Computed values

SiHCl3 on chlorinated r-TiO2(110) with terminal and bridging Cl densities of 2.6 and 2.6 nm⁻², molecular adsorption, coverage 0.87 nm⁻² | r2SCAN+rVV10 | surface distortion energy 0.04 eV | molecular deformation energy on adsorption 0.01 eV | interaction energy between the deformed adsorbate and the deformed surface -0.70 eV | nonlocal correlation contribution to the adsorption energy (dispersion) -0.45 eV | ΔZPE of adsorption 0.02 eV | maximum adsorbate vibrational wavenumber (harmonic approximation) 2226 cm-1
α-Ga2O3 (R-3c) with Ti on 1.56% of the Ga sites (6.5×10²⁰ cm⁻³), periodic array of neutral dopants, at the undoped r2SCAN lattice, site symmetry 1, no spin-orbit coupling | TASK on r2SCAN geometries (remark: not checked against measurements; another form is close in energy, and other methods may prefer it) | mean position of the second-lowest majority-spin-channel Ti-d state in the conduction band with respect to the valence-band top 7.09 eV | bottom of the second-lowest majority-spin titanium d level in the conduction band above the valence band edge 7.06 eV | E_top of the second-lowest majority-spin Ti d conduction-band level − E_VBM 7.12 eV | filling of the second-lowest majority-channel Ti d resonance in the conduction band 0.0 % | fraction of the second-lowest majority-spin Ti d conduction-band state localized on Ti 62 %
gas-phase reaction of Hf(N(CH3)2)4 with CH3OH to form Hf(N(CH3)2)3(CH3O) and HN(CH3)2 | PBE0-D3(BJ)//ωB97X-D3(BJ) (remark: the same calculation in ωB97M-V missed its lab check on transition metals' reaction enthalpies) | enthalpy of reaction at 298 K -67.7 kJ/mol
beta-Ga2O3, Ag at the Ga position (Ag_Ga), charge 0, spin 1, on the Ga site with 6 O at a mean 2.00 Å, about Cs symmetry, nucleus: O with 3 Ga at 1.86 to 2.05 Å and 1 Ag at 2.18 Å, 2.18 Å from the atom with the most spin, mean of 2 alike | HSE06 hybrid DFT | ¹⁷O hyperfine coupling (A_xx + A_yy + A_zz)/3 -28.5 MHz | ¹⁷O dipolar hyperfine coupling T (A∥ = a_iso + 2T) -13.2 MHz | ¹⁷O quadrupolar coupling constant C_Q -2.23 MHz | asymmetry of the EFG tensor 0.40 | Voronoi atomic spin population ρ 0.148 electrons | s-projected spin magnetization within the atom's PAW sphere 0.008 electrons
tetragonal HfSiO4 [No. 141], Co at the Hf position (Co_Hf), total magnetic moment 6 μB for q = +1 and 5 μB for q = 0 | HISS (remark: the same atoms are lower as another defect; the spin is unsure) | generalised configuration coordinate offset ΔQ between the +1 and 0 charge states 3.20 amu^½ Å | largest shift in atomic position between the relaxed +1 and 0 charge states 0.23 Å
H interstitial near the m-ZrO2(001)/a-SiO2 interface, amorphous SiO2 layer, 0.4 Å away from interface 1, bonded to 1 oxygen when the charge is +1 and to 2 zirconium when it is -1 | HSE06 hybrid DFT (remark: one site in one model; the H stays a proton, with its electrons on the stack's own atoms) | total spin magnetic moment (q = 0) 1 μ_B | shortest bond distance from the H atom, to a neighbouring O, charge state 0 0.963 Å | IAO charge of the H atom, charge state 0 0.40 e | maximum on-site spin moment from Hirshfeld partitioning, on Zr, charge state 0 0.34 μ_B
reactant complex of the gas-phase ligand exchange WO2Cl2 + Al(N(CH3)2)3 → WO2(N(CH3)2)Cl + Al(N(CH3)2)2Cl, multiplicity = 1 | ωB97X-D3(BJ) | S − ΣS(free reactants) at 298 K, 1 bar -198.2 J/(mol K) | r(O–Al) for the extra bond linking the two reactants 1.84 Å | Mayer bond order of the additional O–Al bond between the two reactants 0.69 | sum of Hirshfeld charges on the atoms of the first reactant -0.10 e
the aqueous cleavage of the Si-O bond of SiF3-OB(OH)2 (a cluster model of borosilicate glass) by H3PO4, 3 further explicit waters, etchant at 1 mol/L, associative path | ωB97M-V/C-PCM//B3LYP-D4 (remark: this method missed its lab check) | Gibbs free energy change from the separated reactants to the product complex at 25 °C 8.3 kJ/mol
yttrium interstitial in amorphous TaB2, inserted into the largest voids, then relaxed, average over sites | r2SCAN meta-GGA (remark: this method missed its lab check; a learned potential made the glass; single hops understate the barrier to diffusion) | lowest single-hop migration barrier 3.64 eV | E_sol at the TS of the minimum-barrier hop (vs. bulk Y) 4.37 eV
wurtzite GaN [P63mc], Cd on Ga's site next to interstitial Ga, charge +1, spin 1/2, about Cs symmetry, nucleus: N with 5 Ga at 2.00 to 2.17 Å, 2.02 Å from the atom with the most spin, mean of 2 alike | HSE06 hybrid DFT (remark: this charge is never the stable one) | net p-electron spin within the atom's projector augmented-wave sphere 0.036 electrons
reaction HI* → H* + I* on Ru(0001) precovered with 1.3 PhEt per nm², 1.59 nm² cell, PhEt: ethylbenzene | RPBE//rev-vdW-DF2 (remark: any barrier to entering the layer is left out) | transition-state energy relative to the gas-phase reactant 0.21 eV
monoclinic HfO2 [No. 14], vacancy–Nb complex (Vac_O–Nb_Hf), charge -3, spin 1, on the O site with 3 Hf at a mean 2.08 Å, about C1 symmetry, nucleus: Hf with 7 O at 2.04 to 2.26 Å, 3.85 Å from the atom with the most spin | DD-PBE0 on HSE06 geometries (remark: the ground state is unsure) | Voronoi atomic spin population ρ 0.003 electrons